DFT-r2SCAN run on orthorhombic Ti₃Ge (Cmcm, #63) finished: volume = 16.0 Å³/atom
DFT-r2SCAN run on monoclinic AuAsF₆ (C2/c, #15) finished: hole mass (along b) = 11 m_e, hole mass (at 11° from [10−1]) = 12 m_e, hole mass (at 12° from [101]) = 31 m_e